orthorhombic tantalum vanadium niobium oxide TaV2NbO10 (Amm2) was studied in PBE, where its average distance from V to its 5 nearest neighbors equals 1.824 Å.
A neutral Cr vacancy in rutile CrO2 (P42/mnm) (24-atom cell) was studied in PBEsol, where its DOS within ~0.4 eV of E_F equals 0.390 states/eV per atom, its spin polarisation of the electronic states near the Fermi level equals 71.59 %, its total magnetization of the cell equals 9.997 Bohr magnetons and its maximum site-projected spin moment equals 1.873 Bohr magnetons.
trigonal Na6SO5 (P3) was studied in PBEsol, where its volume per atom equals 13.9 Å3/atom.
Within PET-OMat-S (machine-learned potential), a Li-for-Zn substitution in tetragonal ZnIn2S4 (zinc thioindate) (I41/amd) (1 in every 4 substituted) is found to have a substitution energy of -0.37 eV.
Within PBEsol, As substituting for N (next to 3 W and 2 Zr) in ZrWN2 (P-6m2) (1 in 16) (remark: doubtful) is found to have a substitution energy of 3.60 eV.
The (11-20) surface of AlBiO3 (R-3) (10.1 Å film) was studied in r²SCAN, where its surface energy γ equals 0.86 J m⁻².
monoclinic cadmium mercury zinc selenide CdHg2Zn3Se6 (Cm) was studied in PBE, where its volume per atom equals 26.8 Å3/atom.
A (110) slab of orthorhombic ScZrGa2 intermetallic (Pmmm) (7.2-Å-thick slab) was studied in PBEsol, where its DOS within ~0.2 eV of E_F equals 0.800 states/eV per atom.